First-principles data

Formula	Space group	Theory	Remark	Formation energy [eV per atom]
CrTiSiC3	P3m1	WC	doubtful: it includes the strain energy of another functional's geometry	0.10